With HSE06 hybrid DFT, we obtain for Na2AgAs (Cmme) a computed minimum direct energy gap of 1.31 eV.

With r²SCAN+rVV10, we obtain for Rb2CdSnTe4 (I-42m) a volume of 35.9 A^3/atom.

With r²SCAN+rVV10, we obtain for Y3Bi5O8I8 (Cmm2) a bulk modulus K of 37 GPa.

Calculations on the (112) surface of PtSbAs (Pnma) with DFT-LDA yield a surface energy per unit area of 0.97 J m⁻².

Calculations on monoclinic AuPO$_3$ (P2$_1$/c, No. 14) with r2SCAN meta-GGA yield a mass density of 5.59 g/cm3, a decomposition energy (negative if stable) of 62 meV atom⁻¹ and a cohesive energy (E$_{coh}$) of 4.54 eV per atom.

Calculations on orthorhombic RaPd$_5$ intermetallic (Pnma, No. 62) with r2SCAN meta-GGA yield a bulk modulus K of 83 GPa.

Calculations on Ca3V2O8 (R-3c) with r2SCAN meta-GGA yield a modulus of elasticity in shear of 36 GPa and a Young's modulus E of 96 GPa.

Calculations on tetragonal LaB$_3$N (I4/mmm, No. 139) with r2SCAN meta-GGA yield a mass density of 5.15 g/cm3, a decomposition energy (negative if stable) of 81 meV atom⁻¹, a cohesive energy (E$_{coh}$) of 6.39 eV per atom and a N(E$_F$) of 0.10 per eV per atom.

With HSE06 hybrid DFT, we obtain for Sr3(BO3)2 (R-3c) a net magnetic moment μ of 0.00 μB per atom.

With HSE06 hybrid DFT, we obtain for Ti5O(AsO4)6 (P-31c) a net magnetic moment μ of 0.00 μB per atom.

Calculations on tetragonal SrTa$_2$O$_6$ (strontium tantalum oxide) (P4/mmm, No. 123) with r2SCAN meta-GGA yield a modulus of elasticity in shear of 101 GPa and a Young's modulus E of 263 GPa.

With HSE06 hybrid DFT, we obtain for tetragonal Bi$_2$Sn$_2$O$_7$ (bismuth tin oxide) (P4$_1$2$_1$2, No. 92) a computed VBM–CBM gap of 3.72 eV. Measurements on Bi2Sn2O7 (phase not stated) find an optical gap of 2.75 eV (Tauc plot, hydrothermal powder, UV-vis diffuse reflectance).

With r2SCAN meta-GGA, we obtain for tetragonal Ir$_2$GaAl intermetallic (P4/mmm, No. 123) a net magnetic moment μ of 0.00 μB per atom.

With HSE06 hybrid DFT, we obtain for monoclinic BeSi$_4$O$_9$ (C2, No. 5) a computed VBM–CBM gap of 7.54 eV.

Calculations on monoclinic K$_8$FeSb$_7$S$_{16}$ (C2, No. 5) with r²SCAN+rVV10 (remark: the magnetic order is undecided) yield a maximum local magnetic moment of 3.62 μB, a spontaneous magnetization of 0.06 T and an energetic preference for ferromagnetism over the lowest-lying alternative ordering of 0.0 meV per magnetic atom.

Calculations on rhombohedral Cs$_4$MgAl$_6$F$_{24}$ (cesium magnesium aluminum fluoride) (R-3m, No. 166) with r²SCAN+rVV10 yield a bulk modulus K of 46 GPa.